First-principles data

r2SCAN meta-GGA predicts that MnFe15P64 (C2) (remark: the magnetic order is undecided) has a net magnetic moment μ of 0.0 μ_B/atom.
r2SCAN meta-GGA gives orthorhombic intermetallic LiNi4Zn3 (Pmmm) a net magnetic moment μ of 0.0 μ_B/atom.
r2SCAN meta-GGA predicts that rhombohedral hafnium molybdenum carbide (Hf3MoC4) (R-3m) has a net magnetic moment μ of 0.0 μ_B/atom.
HSE06 hybrid DFT predicts that monoclinic Ba(SCN)Cl (P21/m) has a net magnetic moment μ of 0.0 μ_B/atom.
r2SCAN meta-GGA predicts that orthorhombic calcium iron oxide (CaFe4O6) (Cmcm) has a net magnetic moment μ of 0.0 μ_B/atom.
r2SCAN+rVV10 gives orthorhombic lanthanum platinum silicide (La4Pt3Si) (Pmm2) a net magnetic moment μ of 0.0 μ_B/atom.
r2SCAN meta-GGA predicts that hexagonal lanthanum zinc germanide (La2Zn6Ge3) (P-62m) has a net magnetic moment μ of 0.0 μ_B/atom.
r2SCAN+rVV10 gives trigonal PbBi8Ge7Se20 (P3m1) a net magnetic moment μ of 0.0 μ_B/atom.
r2SCAN+rVV10 gives orthorhombic strontium silver tin sulfide (SrAg2SnS4) (I222) a net magnetic moment μ of 0.0 μ_B/atom.
HSE06 hybrid DFT predicts that tetragonal AgAl3As2Te2 (P-4m2) has a net magnetic moment μ of 0.0 μ_B/atom.
HSE06 hybrid DFT gives CuHg2AlSe4 (I-4) a net magnetic moment μ of 0.0 μ_B/atom.
r2SCAN meta-GGA gives orthorhombic praseodymium aluminum germanide (Pr2Al2Ge) (Cmcm) (remark: 4f moments left out; the magnetic order is undecided) a net magnetic moment μ of 0.1 μ_B/atom.